Compound & Case & Theory & Remark & Result \\
\hline
formation of [WO₃(C₆H₅O)(OH)]²⁻ from [WO₄]²⁻ and C₆H₆O in aqueous solution & ligand, in any protonation state: phenolate & PBE0-D3(BJ)/SMD//B3LYP-D4 with no outer waters & not checked against measurements, and ωB97M-V/SMD's mean absolute error on binding constants is 9.3 log units & base-10 logarithm of the equilibrium constant at 25 °C -6.2 \\
the aqueous equilibrium [Ge(OH)6]²⁻ + C9H7NO ⇌ [Ge(C9H6NO)(OH)5]²⁻ + H2O & ligand, in any protonation state: 8-hydroxyquinolinate & LC-ωPBE-D3(BJ)/SMD//B3LYP-D4 with no outer waters & not checked against measurements, and ωB97M-V/SMD's mean absolute error on binding constants is 9.3 log units & base-10 logarithm of the equilibrium constant at 25 °C -0.3 \\
reaction of aqueous VO(OH)₃ with C₄H₆O₆ to form VO(C₄H₄O₆)(OH)(H₂O)₂ & ligand, in any protonation state: L-tartrate & PBE0-D3(BJ)/SMD//B3LYP-D4 with 12 explicit outer waters & not checked against measurements, and ωB97M-V/SMD's mean absolute error on binding constants is 2.5 log units & base-10 logarithm of the equilibrium constant at 25 °C 1.2 \\
the aqueous equilibrium [TeO(OH)2(H2O)] + H2O2 ⇌ [Te(HO2)(OH)3] + H2O & ligand, in any protonation state: peroxide & DLPNO-CCSD(T)/CBS//B3LYP-D4 plus ωB97M-V/SMD solvation with no outer waters & not checked against measurements, and ωB97M-V/SMD's mean absolute error on binding constants is 9.3 log units & base-10 logarithm of the equilibrium constant at 25 °C -1.2 \\
aqueous equilibrium [Hf(OH)4(H2O)2] + H3P2O7⁻ + H⁺ ⇌ [Hf(H2P2O7)(OH)2(H2O)4] & ligand, in any protonation state: pyrophosphate & ωB97M-V/C-PCM//B3LYP-D4 with no outer waters and a literature proton hydration energy & not checked against measurements, and ωB97M-V/SMD's mean absolute error on binding constants is 9.3 log units & base-10 logarithm of the equilibrium constant at 25 °C 17.0 \\
aqueous ligand-exchange step [Ge(OH)₅]⁻ + C₂H₅NO₂ = [Ge(C₂H₃NO₂)(OH)₃]⁻ + 2 H₂O & ligand, in any protonation state: acetohydroxamate & ωB97M-V/SMD//B3LYP-D4 with no outer waters & not checked against measurements, and ωB97M-V/SMD's mean absolute error on binding constants is 9.3 log units & base-10 logarithm of the equilibrium constant at 25 °C 6.4; standard Gibbs free energy of reaction at 25 °C -36.4 kJ mol⁻¹ \\
the aqueous equilibrium [Hf(OH)6]²⁻ + C3H6O3 ⇌ [Hf(C3H4O3)(OH)4]²⁻ + 2 H2O & ligand, in any protonation state: L-lactate & r2SCAN-D4/SMD//B3LYP-D4 with 12 explicit outer waters & not checked against measurements, and ωB97M-V/SMD's mean absolute error on binding constants is 2.5 log units; a structure keeps a stray imaginary mode & base-10 logarithm of the equilibrium constant at 25 °C 10.0 \\
reaction [VO₂(OH)₂]⁻ + C₆H₈O₇ ⇌ [VO(C₆H₅O₇)(OH)(H₂O)]⁻ + H₂O in aqueous solution & ligand, in any protonation state: citrate & LC-ωPBE-D3(BJ)/SMD//B3LYP-D4 with no outer waters & not checked against measurements, and ωB97M-V/SMD's mean absolute error on binding constants is 9.3 log units & base-10 logarithm of the equilibrium constant at 25 °C 3.7 \\
[MoO₃(C₆H₄O₂)]²⁻(aq) + C₆H₆O₂(aq) ⇌ [MoO₂(C₆H₄O₂)₂]²⁻(aq) + H₂O & ligand, in any protonation state: catecholate & r2SCAN-D4/SMD//B3LYP-D4 with no outer waters & not checked against measurements, and ωB97M-V/SMD's mean absolute error on binding constants is 9.3 log units & base-10 logarithm of the equilibrium constant at 25 °C 5.2 \\
the aqueous equilibrium [As(C2H4NO2)(OH)5]⁻ + C2H5NO2 ⇌ [AsO(C2H4NO2)2(OH)2]⁻ + 2 H2O & ligand, in any protonation state: glycinate & ωB97M-V/C-PCM//B3LYP-D4 with no outer waters & not checked against measurements, and ωB97M-V/SMD's mean absolute error on binding constants is 9.3 log units & base-10 logarithm of the equilibrium constant at 25 °C -1.8 \\
ligand substitution in aqueous medium ([TaO(OH)₃(H₂O)₂] + C₆H₉N₃O₂ ⇄ [TaO(C₆H₈N₃O₂)(OH)₂] + 3 H₂O) & ligand, in any protonation state: L-histidinate & ωB97M-V/SMD//B3LYP-D4 with no outer waters & not checked against measurements, and ωB97M-V/SMD's mean absolute error on binding constants is 9.3 log units & base-10 logarithm of the equilibrium constant at 25 °C 10.1; standard Gibbs free energy of reaction at 25 °C -57.8 kJ mol⁻¹ \\
ligand substitution in aqueous medium ([Sn(OH)₄(H₂O)₂] + C₁₀H₁₆N₂O₈ ⇄ [Sn(C₁₀H₁₂N₂O₈)(H₂O)₂] + 4 H₂O) & ligand, in any protonation state: ethylenediaminetetraacetate & PBE0-D3(BJ)/SMD//B3LYP-D4 with 12 explicit outer waters & not checked against measurements, and ωB97M-V/SMD's mean absolute error on binding constants is 2.5 log units & base-10 logarithm of the equilibrium constant at 25 °C 15.5 \\
aqueous complex formation ([Hf(OH)₂(H₂O)₆]^2+ + C₉H₇NO = [Hf(C₉H₆NO)(OH)(H₂O)₅]^2+ + 2 H₂O) & ligand, in any protonation state: 8-hydroxyquinolinate & r2SCAN-D4/SMD//B3LYP-D4 with 12 explicit outer waters & not checked against measurements, and ωB97M-V/SMD's mean absolute error on binding constants is 2.5 log units & base-10 logarithm of the equilibrium constant at 25 °C 9.7 \\
aqueous complex formation ([TiO(H₂O)₅]^2+ + C₇H₆O₃ = [Ti(C₇H₅O₃)(OH)(H₂O)₃]^2+ + 2 H₂O) & ligand, in any protonation state: salicylate & LC-ωPBE-D3(BJ)/SMD//B3LYP-D4 with no outer waters & not checked against measurements, and ωB97M-V/SMD's mean absolute error on binding constants is 9.3 log units & base-10 logarithm of the equilibrium constant at 25 °C -1.2 \\
ligand substitution in aqueous medium ([Sb(H₂PO₄)(OH)₂(H₂O)₂] + H₃PO₄ ⇄ [Sb(H₂PO₄)₂(OH)(H₂O)] + 2 H₂O) & ligand, in any protonation state: phosphate & ωB97M-V/SMD//B3LYP-D4 with no outer waters & not checked against measurements, and ωB97M-V/SMD's mean absolute error on binding constants is 9.3 log units & base-10 logarithm of the equilibrium constant at 25 °C 4.5; standard Gibbs free energy of reaction at 25 °C -25.9 kJ mol⁻¹ \\
complexation reaction [MoO₂(C₂O₄)(H₂O)₂] + C₂H₂O₄ ⇌ [MoO₂(C₂HO₄)₂(H₂O)] + H₂O in aqueous medium & ligand, in any protonation state: oxalate & DLPNO-CCSD(T)/CBS//B3LYP-D4 plus ωB97M-V/SMD solvation with no outer waters & not checked against measurements, and ωB97M-V/SMD's mean absolute error on binding constants is 9.3 log units & base-10 logarithm of the equilibrium constant at 25 °C -1.9 \\